Computed values

crystal  space group  case  theory  result
(1 0 0) Ru3Rh surface  Imm2, orthorhombic  5.4 Å slab  PBEsol  density of states within about 0.2 eV of the Fermi energy 1.541 states/eV per atom
Ag4Au5Cu  P2/m, monoclinic  -  r²SCAN+SOC  calculated band-gap energy 0.0 eV